DFT results

intermetallic Ta₄W₅ in I4/mmm was studied in PET-OMAD-S (machine-learned potential), where its shear modulus (Hill average) equals 79.73 GPa, its Young's modulus (Hill average) equals 215.2 GPa, its elastic constant C11 equals 339.7 GPa, its elastic constant C12 equals 189.5 GPa, its elastic constant C13 equals 182.5 GPa and its elastic constant C33 equals 354.7 GPa.
intermetallic WPd₂ in I4/mmm was studied in PET-MAD-S 1.6 (machine-learned potential), where its shear modulus (Hill average) equals 75.53 GPa, its Young's modulus (Hill average) equals 201.2 GPa, its elastic constant C11 equals 335.2 GPa, its elastic constant C12 equals 92.20 GPa, its elastic constant C13 equals 171.3 GPa and its elastic constant C33 equals 258.0 GPa.
Within PET-OMat-S (machine-learned potential), AuCuIn in I4mm is found to have a shear modulus (Hill average) of 15.70 GPa, a Young's modulus (Hill average) of 44.39 GPa, an elastic constant C11 of 89.03 GPa, an elastic constant C12 of 77.18 GPa, an elastic constant C13 of 82.18 GPa and an elastic constant C33 of 126.8 GPa.
Within SevenNet-l3i5 (machine-learned potential), YAgOSe in R-3m is found to have a shear modulus (Hill average) of 29.21 GPa, a Young's modulus (Hill average) of 78.44 GPa, an elastic constant C11 of 119.3 GPa, an elastic constant C12 of 70.70 GPa, an elastic constant C13 of 65.22 GPa and an elastic constant C33 of 109.7 GPa.
Within SevenNet-0 (machine-learned potential), nickel vanadium oxide (NiV₂O₆) in Amm2 is found to have a shear modulus (Hill average) of 13.92 GPa, a Young's modulus (Hill average) of 38.63 GPa, a Poisson's ratio (Hill average) of 0.388, a longitudinal speed of sound in a polycrystal of 4.980 km/s, a transverse speed of sound in a polycrystal of 2.132 km/s and an elastic Debye temperature of 287.9 K.
intermetallic TaNb₄Mn₅ in P4/mmm was studied in PET-OMat-S (machine-learned potential), where its shear modulus (Hill average) equals 91.60 GPa, its Young's modulus (Hill average) equals 240.2 GPa, its elastic constant C11 equals 395.0 GPa, its elastic constant C12 equals 121.4 GPa, its elastic constant C13 equals 121.1 GPa and its elastic constant C33 equals 393.4 GPa.
Nb4Mo3WB4 in Cm was studied in PET-MAD-S 1.6 (machine-learned potential), where its shear modulus (Hill average) equals 157.7 GPa, its Young's modulus (Hill average) equals 380.0 GPa, its highest zone-centre vibration of the computed cell equals 613.2 cm⁻¹, its energy of mixing from NbMoB and NbWB in the Cmcm structure equals -0.446 meV/atom, its Poisson's ratio (Hill average) equals 0.205 and its longitudinal speed of sound in a polycrystal equals 6.669 km/s.
intermetallic Pt₃Cu₄ in C2/m was studied in EAM (force field), where its shear modulus (Hill average) equals 46.48 GPa, its Young's modulus (Hill average) equals 127.8 GPa, its Poisson's ratio (Hill average) equals 0.375, its longitudinal speed of sound in a polycrystal equals 3.831 km/s, its transverse speed of sound in a polycrystal equals 1.711 km/s and its elastic Debye temperature equals 247.4 K.